DFT results

When BeCd$_{2}$PbSe$_{4}$ (#25) is calculated with DFT-LDA, the CBM effective mass is 0.17 m₀.
When CuSn$_{2}$ZnO$_{4}$ (#99) (P = 4 GPa) is calculated with rVV10, the volume per atom is 14.1 Å3/atom.